DFT results

When ordered YSc0.5Al0.5N2 in #160 (ordered, space group R3m, 10% unlike pairs) is calculated with rev-vdW-DF2 (remark: doubtful: it includes the strain energy of another functional's geometry), the energy relative to the R3m order with 20% unlike pairs is 11.29 meV/atom.